We ran DFT (r2SCAN) on Ca2TlIn3 [#156] and found that its volume per atom is 27.4 Å³ per atom.

When TlAgTe [F-43m] is calculated with hybrid DFT (HSE06), the calculated minimum direct band gap is 1.00 eV.

When yttrium oxytungstate (Y2WO6) [#19] is calculated with hybrid DFT (HSE06), the calculated band-gap energy is 5.01 eV.

We ran r2SCAN, for the best-conducting or the mean polarisation on MgCdPb [#99] and found that its energy ħω_pl of the lowest plasma resonance (highest-conductivity or mean polarisation) is 10.72 eV.

When Zn12As2S15 [Cm] is calculated with r2SCAN+rVV10, the net magnetic moment μ is 0.00 μB per atom.

When Li5BCH2 [#187] is calculated with DFT (r2SCAN), the ΔE_f is -0.33 eV atom⁻¹.

When AgP8I [#6] is calculated with hybrid DFT (HSE06), the calculated minimum direct band gap is 1.15 eV and the calculated band gap including spin-orbit coupling is 1.13 eV.

When Li7TaO6 [#146] is calculated with DFT (r2SCAN), the ion-clamped dielectric constant is 3.24, the frequency of the lowest-lying optic mode at the zone centre is 189 cm⁻¹ and the max. Gamma-point phonon frequency (incl. LO/TO splitting) is 797 cm⁻¹.

We ran DFT (PBEsol) on the (110) surface of TaRu3C [Pm-3m] and found that its surface energy γ is 2.42 J/m^2.

We ran r2SCAN+rVV10 on Li4Mg2Al5H5 [#166] and found that its density is 1.89 g/cm³, its signed distance to the hull of all other phases (positive above) is 86 meV per atom, its cohesion energy is 2.71 eV atom⁻¹ and its Fermi-level density of states is 0.18 per eV per atom.

We ran DFT (PBE) on Hg3Ge [#166] and found that its net magnetic moment μ is 0.00 μB per atom.

When LaAcTe [#139] is calculated with r2SCAN+rVV10, the ΔE_f is -1.16 eV atom⁻¹.